amorphous Al2O3 between Pt(111) electrodes, Al atom (bonded to 4 O at 1.74 to 1.79 Å; 2.9 Å into the amorphous Al2O3 from the electrode's outer plane) in a stack by PBEsol ΔSCF on r²SCAN geometries (remark: atoms' shifts narrowly missed their lab check; one small model of the interface; the shift's zero is unsure by a few tenths of an eV; the frozen core made Al's shifts 12% off in test molecules) -> Al 2p BE shift (reference: mean peak position in amorphous Al2O3, 3–5.5 Å from the metal) -0.39 eV, Al 2p ΔBE (initial state only, vs. the a-Al2O3 average taken 3–5.5 Å from the metal) -0.25 eV, final-state term of ΔE_B(Al 2p) relative to the mean line 3–5.5 Å from the metal in a-Al2O3 -0.14 eV
Al2O3 on GaAs(001) with As termination, Al atom (bonded to 5 O at 1.86 to 1.95 Å; 2.2 Å into the amorphous Al2O3 from the interface) in a stack by HSE06 ΔSCF (remark: atoms' shifts narrowly missed their lab check; one small model of the interface; the frozen core made Al's shifts 12% off in test molecules) -> Al 2p XPS peak shift towards higher binding energy from the average position inside the amorphous Al2O3 -0.36 eV
a-Al2O3/a-In3GaZn2O8 stack, Al atom (bonded to 4 O at 1.73 to 1.77 Å; 0.5 Å into the amorphous In3GaZn2O8 from the interface) in a stack by HSE06 ΔSCF (remark: atoms' shifts narrowly missed their lab check; one small model of the interface; the frozen core made Al's shifts 12% off in test molecules; includes this model's interface dipole) -> Al 2p XPS peak shift towards higher binding energy from the average position inside the amorphous Al2O3 -0.94 eV
Si, Al_{Si}-O_{i} pair, charge -1, atom: Al with 1 O at 1.69 Å and 3 Si at 2.40 Å, part of the defect by HSE06 ΔSCF on r²SCAN geometries (remark: such values missed their lab check, which had only other elements; one k-point can split like atoms by about 0.3 eV) -> Al 2p XPS chemical shift vs. Al on the Si site (q = -1) 0.08 eV
AlN, point defect O_{N}, charge -1, atom: Al with 1 O at 1.74 Å and 3 N at 1.87 to 1.89 Å, 1.7 Å from the defect by r²SCAN ΔSCF (remark: such values missed their lab check, which had only other elements) -> Al 2p XPS chemical shift relative to the defect-free host -0.39 eV, initial-state term of ΔE_B(Al 2p) (defective minus perfect crystal) -0.44 eV, final-state contribution to the Al 2p core-level shift relative to the perfect crystal 0.05 eV
C (space group Fd-3m), Al on C's site next to O on C's site, charge +1, atom: Al with 1 O at 1.75 Å and 3 C at 1.76 Å, part of the defect by HSE06 ΔSCF on r²SCAN geometries (remark: such values missed their lab check, which had only other elements) -> Al 2p XPS chemical shift vs. Al on the C site (q = -1) 3.22 eV
sapphire (Al2O3), point defect Mg_{Al}, charge -1, atom: Al with 6 O at 1.89 to 1.93 Å, 2.7 Å from the defect by r²SCAN ΔSCF (remark: such values missed their lab check, which had only other elements) -> Al 2p XPS chemical shift relative to the defect-free host -0.57 eV, initial-state term of ΔE_B(Al 2p) (defective minus perfect crystal) -0.57 eV, final-state contribution to the Al 2p core-level shift relative to the perfect crystal 0.00 eV
amorphous Al2O3 on amorphous InGaZnO4, Al atom (bonded to 5 O at 1.80 to 1.96 Å; 0.1 Å into the amorphous Al2O3 from the interface) in a stack by r²SCAN ΔSCF on HSE06 geometries (remark: atoms' shifts narrowly missed their lab check; one small model of the interface; the frozen core made Al's shifts 12% off in test molecules) -> Al 2p XPS peak shift towards higher binding energy from the average position inside the amorphous Al2O3 0.18 eV
amorphous ZrO2 on amorphous Al2O3, Al atom (bonded to 5 O at 1.83 to 1.95 Å; 1.6 Å from the defect's centre; 0.1 Å into the amorphous ZrO2 from the interface) at an O vacancy (charge +2; 1.7 Å into the amorphous ZrO2 from the interface) in a stack by HSE06 ΔSCF (remark: atoms' shifts narrowly missed their lab check; one small model of the interface; includes a wider rearrangement of the stack; the frozen core made Al's shifts 12% off in test molecules) -> Al 2p core-level shift relative to the same atom in the defect-free structure 0.26 eV
Ge(001)–Al2O3 interface, Al atom (bonded to 4 O at 1.70 to 1.87 Å; 1.9 Å into the amorphous Al2O3 from the interface) in a stack by r²SCAN ΔSCF on HSE06 geometries (remark: atoms' shifts narrowly missed their lab check; one small model of the interface; the frozen core made Al's shifts 12% off in test molecules) -> Al 2p XPS peak shift towards higher binding energy from the average position inside the amorphous Al2O3 0.19 eV
a-Al2O3/a-SiO2 stack, Al atom (bonded to 4 O at 1.73 to 1.78 Å; 4.8 Å from the defect's centre; 0.9 Å into the amorphous Al2O3 from the interface) at interstitial H (charge -1; 0.5 Å into the amorphous Al2O3 from the interface) in a stack by r²SCAN ΔSCF on HSE06 geometries (remark: atoms' shifts narrowly missed their lab check; one small model of the interface; includes a wider rearrangement of the stack; the frozen core made Al's shifts 12% off in test molecules; not converged with the cell's size) -> Al 2p core-level shift relative to the same atom in the defect-free structure -0.34 eV
a-Al2O3/a-Si3N4 stack, Al atom (bonded to 5 O at 1.82 to 1.92 Å; 4.6 Å into the amorphous Al2O3 from the interface) in a stack by HSE06 ΔSCF (remark: atoms' shifts narrowly missed their lab check; one small model of the interface; the frozen core made Al's shifts 12% off in test molecules) -> Al 2p XPS peak shift towards higher binding energy from the average position inside the amorphous Al2O3 0.32 eV
Al2SiO5/GaN(0001) interface, Al atom (bonded to 4 O at 1.68 to 1.81 Å; 4.1 Å into the amorphous Al2SiO5 from the interface at the N face (000-1) of GaN) in a stack by PBEsol ΔSCF on HSE06 geometries (remark: atoms' shifts narrowly missed their lab check; one small model of the interface; the frozen core made Al's shifts 12% off in test molecules) -> Al 2p XPS peak shift towards higher binding energy from the average position inside the amorphous Al2SiO5 -0.40 eV, ΔE_B(Al 2p, initial state) relative to the amorphous Al2SiO5 interior mean -0.43 eV, screening contribution to the Al 2p binding energy shift relative to the average in the amorphous Al2SiO5 interior 0.03 eV
amorphous Al2O3 sandwiched between TiN(001) electrodes with 5.2 additional O atoms/nm², Al atom (bonded to 5 O at 1.73 to 2.16 Å; 3.9 Å into the amorphous Al2O3 from the electrode's outer plane) in a stack by r²SCAN ΔSCF (remark: atoms' shifts narrowly missed their lab check; one small model of the interface; the stack has a lower, rebuilt form; the shift's zero is unsure by a few tenths of an eV; the frozen core made Al's shifts 12% off in test molecules) -> Al 2p BE shift (reference: mean peak position in amorphous Al2O3, 3–5.5 Å from the metal) 0.23 eV
bixbyite In2O3 (space group Ia-3), Al on In's site next to interstitial H, charge +1, on the In site with 6 O at 2.18 Å, atom: Al with 6 O at 1.90 to 2.05 Å, part of the defect by PBEsol ΔSCF on r²SCAN geometries (remark: such values missed their lab check, which had only other elements) -> Al 2p XPS chemical shift vs. Al on the In site (q = 0) 0.41 eV
amorphous Al2O3 on SnO(001), Al atom (bonded to 4 O at 1.75 to 1.88 Å and 1 Sn at 2.97 Å; 0.8 Å into the amorphous Al2O3 from the interface) in a stack by PBEsol ΔSCF on HSE06+D3(BJ) geometries (remark: atoms' shifts narrowly missed their lab check; one small model of the interface; the frozen core made Al's shifts 12% off in test molecules) -> Al 2p XPS peak shift towards higher binding energy from the average position inside the amorphous Al2O3 -0.82 eV, ΔE_B(Al 2p, initial state) relative to the amorphous Al2O3 interior mean -0.21 eV, screening contribution to the Al 2p binding energy shift relative to the average in the amorphous Al2O3 interior -0.61 eV
AlAs, point defect Si_{Al}, charge +1, atom: Al with 4 As at 2.45 to 2.50 Å, 4.0 Å from the defect by HSE06 ΔSCF on r²SCAN geometries (remark: such values missed their lab check, which had only other elements) -> Al 2p XPS chemical shift relative to the defect-free host 0.35 eV
orthorhombic Hf0.5Zr0.5O2(100) on amorphous Al2O3, Al atom (bonded to 5 O at 1.81 to 1.98 Å; 2.3 Å into the amorphous Al2O3 from the interface) in a stack by HSE06 ΔSCF (remark: atoms' shifts narrowly missed their lab check; one small model of the interface; the alloy is an ordered stand-in; the frozen core made Al's shifts 12% off in test molecules) -> Al 2p XPS peak shift towards higher binding energy from the average position inside the amorphous Al2O3 0.58 eV
ordered Hf0.5Zr0.5O2 (space group Pc), Al_{Hf}-V_{O} pair, polar orthorhombic phase, Hf and Zr in alternate (001) planes, charge -1, on the O site with 2 Hf at 2.13 to 2.25 Å and 2 Zr at 2.13 to 2.26 Å, atom: Al with 6 O at 1.90 to 2.15 Å, part of the defect by r²SCAN ΔSCF (remark: such values missed their lab check, which had only other elements) -> Al 2p XPS chemical shift vs. Al on the Hf site (q = -1) -0.29 eV, Al 2p initial-state CLS vs. Al_Hf (q = -1) -0.31 eV, final-state screening term in ΔE_B(Al 2p) relative to Al_Hf(q = -1) 0.02 eV
a-Al2O3/β-Ga2O3(-201), Al atom (bonded to 4 O at 1.75 to 1.83 Å; 4.9 Å into the amorphous Al2O3 from the interface) in a stack by PBEsol ΔSCF on HSE06 geometries (remark: atoms' shifts narrowly missed their lab check; one small model of the interface; the glass has partly ordered; the frozen core made Al's shifts 12% off in test molecules) -> Al 2p XPS peak shift towards higher binding energy from the average position inside the amorphous Al2O3 -0.09 eV, ΔE_B(Al 2p, initial state) relative to the amorphous Al2O3 interior mean -0.11 eV, screening contribution to the Al 2p binding energy shift relative to the average in the amorphous Al2O3 interior 0.02 eV
beta-Ga2O3, Al_{Ga}-Ga_{i} pair, charge +1, on the Ga site with 4 O at 1.84 to 1.87 Å, atom: Al with 4 O at 1.72 to 1.83 Å and 1 Ga at 2.60 Å, part of the defect by r²SCAN ΔSCF (remark: such values missed their lab check, which had only other elements) -> Al 2p XPS chemical shift vs. Al on the Ga site (q = 0) 0.02 eV, Al 2p initial-state CLS vs. Al_Ga (q = 0) -0.01 eV, final-state screening term in ΔE_B(Al 2p) relative to Al_Ga(q = 0) 0.03 eV
a-Al2O3 with Ru(0001) top and bottom electrodes, Al atom (bonded to 4 O at 1.74 to 1.77 Å; 4.4 Å into the amorphous Al2O3 from the electrode's outer plane) in a stack by r²SCAN ΔSCF (remark: atoms' shifts narrowly missed their lab check; one small model of the interface; the stack has a lower, rebuilt form; the shift's zero is unsure by a few tenths of an eV; the frozen core made Al's shifts 12% off in test molecules) -> Al 2p BE shift (reference: mean peak position in amorphous Al2O3, 3–5.5 Å from the metal) 0.32 eV
Al2O3 on 4H-SiC(0001), Al atom (bonded to 4 O at 1.76 to 1.80 Å; 4.5 Å into the amorphous Al2O3 from the interface at the Si face (0001) of 4H-SiC) in a stack by r²SCAN ΔSCF on HSE06 geometries (remark: atoms' shifts narrowly missed their lab check; one small model of the interface; the frozen core made Al's shifts 12% off in test molecules) -> Al 2p XPS peak shift towards higher binding energy from the average position inside the amorphous Al2O3 -0.06 eV
InGaZnO4 (space group P2/m), Al_{Zn}-Mg_{Zn} pair, Ga and Zn ordered in rows, charge +1, atom: Al with 5 O at 1.79 to 2.23 Å, part of the defect by r²SCAN ΔSCF (remark: such values missed their lab check, which had only other elements) -> Al 2p XPS chemical shift vs. Al on the Ga site (q = 0) 0.58 eV, Al 2p initial-state CLS vs. Al_Ga (q = 0) 0.54 eV, final-state screening term in ΔE_B(Al 2p) relative to Al_Ga(q = 0) 0.04 eV